Calculated properties

formula & symmetry & method & result \\
\hline
monoclinic Hg$_2$AsCl$_2$ & C2/m, No. 12 & r²SCAN+rVV10 & hydrostatic pressure coefficient of the energy gap 19.1 meV/GPa; calculated band gap volume deformation potential -0.83 eV; calculated rate of change of the minimum vertical gap with the natural logarithm of volume -1.32 eV; K 43.7 GPa \\
Sr2Zn3Al4Si & P-4m2 & r²SCAN & closest Zn–Al contact distance 2.57 Å; closest Al–Si contact distance 2.59 Å; closest Sr–Al contact distance 3.30 Å \\
NaCeNiSe3 & P21/m & HSE06 & calculated bandgap energy 0.2 eV \\
tetragonal BaMg$_2$ZnGa & I4mm, No. 107 & r²SCAN & unscreened free-carrier plasma energy ħω_p 4.28 eV; minimum unscreened ħω_p over polarizations 3.74 eV; lowest-energy plasmon 10.48 eV; quasi-static Q$_{LSPR}$ (−ε$_1$/ε$_2$) at 633 nm 0.36; fraction of incident sunlight absorbed by an opaque specimen 38 %; visible transmittance T$_{vis}$ at a film thickness of 10 nm 26 % \\
tetragonal SrPaMo$_2$O$_8$ & I$\bar{4}$, No. 82 & r²SCAN+U & number of 2p electrons per oxygen atom in filled states 4.8; occupied O 2p band center relative to the valence band maximum -4.35 eV \\
orthorhombic Ag$_2$PuF$_6$ & Immm, No. 71 & r²SCAN & volume per atom 15 Å^3/atom \\
monoclinic Ag$_2$PdCr$_2$O$_6$ & C2/m, No. 12 & r²SCAN+U & maximum spin moment within an atomic sphere 2.39 μ_B \\
orthorhombic TiIrSi & Pnma, No. 62 & r²SCAN & titanium 3d density of states at the Fermi energy per eV per titanium atom 1.41; iridium 5d density of states at the Fermi energy per eV per iridium atom 0.53; silicon 3p density of states at the Fermi energy per eV per silicon atom 0.19 \\